Simulation summary

| crystal | system | theory | remark | result |
|---|---|---|---|---|
| GaN(0001) surface with OH on three out of every four top Ga atoms and H₂O on the fourth | reaction O-H* + TiCl4 → O-TiCl3* + HCl (first ligand exchange), surface supercell of 1.05 nm² | RPBE//r2SCAN+rVV10 | not checked against measurements; the polar slab has an unscreened field | energy change from the separated reactants to the separated products, at the energetically preferred site found 0.01 eV |
| single interstitial Zn atom in a-Y₂O₃ | q = +2, average of the lowest-energy sites of the cells | r2SCAN | this method missed its lab check; a learned potential made the glass | nearest-neighbour distance from Zn 1.88 Å |